DFT results

| Crystal | Functional | Length of the breaking Ti-C bond in the transition state [Å] | TS imaginary mode frequency with a frozen slab (absolute value) [1/cm] | net atomic Bader charges summed over the adsorbate in the transition state [e] | Zero-point energy correction to the forward activation energy [eV] |
|---|---|---|---|---|---|
| reaction Ti(CH2)* → Ti* + CH2* on Si/Ti-terminated C54-TiSi2(131) (axes a < b < c) | rev-vdW-DF2 | 2.95 | 25 | -0.42 | -0.03 |